{"compound": "monoclinic Ba8CuIn2", "space_group": "C2/m", "system": "(100) surface plane, terminated by half a layer of Cu over Ba", "method": "r²SCAN", "half the trace of the surface stress tensor (tensile positive) [N/m]": 0.3}
{"compound": "hexagonal BaAu2", "space_group": "P6/mmm", "system": "(10-11) surface plane, terminated by Au over Ba", "method": "r²SCAN", "half the trace of the surface stress tensor (tensile positive) [N/m]": 0.4}
{"compound": "tetragonal AgAl3As2Se2", "space_group": "P-4m2", "system": "(001) surface plane, terminated by half a layer of Ag over Se", "method": "r²SCAN", "half the trace of the surface stress tensor (tensile positive) [N/m]": -0.6}
{"compound": "rock-salt strontium sulphide", "space_group": "Fm-3m", "system": "(210) surface plane, terminated by SrS over SrS", "method": "r2SCAN+rVV10", "half the trace of the surface stress tensor (tensile positive) [N/m]": 0.5}
{"compound": "β-ZrPt", "system": "(100) surface plane, terminated by half a layer of Pt over Zr", "method": "r²SCAN", "half the trace of the surface stress tensor (tensile positive) [N/m]": 1.7}
{"compound": "rhombohedral Bi8Se3", "space_group": "R-3m", "system": "(10-11) surface plane, terminated by Se over Bi, Bi and Bi", "method": "r2SCAN+rVV10", "half the trace of the surface stress tensor (tensile positive) [N/m]": 0.8}
{"compound": "hexagonal Y10IrAl3", "space_group": "P6_3/mmc", "system": "(0001) surface plane, terminated by half a layer of Y over 3 Y", "method": "r²SCAN", "half the trace of the surface stress tensor (tensile positive) [N/m]": 0.5}
{"compound": "MnP-type iron arsenide", "space_group": "Pnma", "system": "(101) surface plane, terminated by As over Fe2As", "method": "r²SCAN", "half the trace of the surface stress tensor (tensile positive) [N/m]": 1.1}
{"compound": "trigonal CaZn2As2", "space_group": "P-3m1", "system": "(0001) surface plane, terminated by Zn over As", "method": "r²SCAN", "half the trace of the surface stress tensor (tensile positive) [N/m]": 0.5}
{"compound": "tetragonal HfV2", "space_group": "I4_122", "system": "(110) surface plane, terminated by half a layer of Hf over 2 V", "method": "r²SCAN", "half the trace of the surface stress tensor (tensile positive) [N/m]": 0.5}
{"compound": "orthorhombic BaZnS2", "space_group": "Pnma", "system": "(001) surface plane, terminated by S over Ba", "method": "r2SCAN+rVV10", "half the trace of the surface stress tensor (tensile positive) [N/m]": 0.0}
{"compound": "rhombohedral InSbSe2", "space_group": "R-3m", "system": "(10-14) surface plane, terminated by InSbSe2 over InSbSe2", "method": "r2SCAN+rVV10", "half the trace of the surface stress tensor (tensile positive) [N/m]": 0.1}